| formula | space group | functional | result |
|---|---|---|---|
| Cs3LaCl6 | C2/c | r2SCAN+rVV10 | mh* (∥ c) 3.8 m0 |
| Cd4SF6 | No. 137 | r2SCAN | hole eff. mass (ab plane) 2.6 m0; mh* (∥ c) 26 m0 |
| TbYGeBr2 | No. 156 | r2SCAN+rVV10 | hole eff. mass (ab plane) 0.74 m0; mh* (∥ c) 17 m0 |
| CsCuS | No. 62 | r2SCAN+rVV10 | mh* (∥ b) 0.24 m0; a-axis hole mass mh,a 7.7 m0; mh* (∥ c) 10 m0 |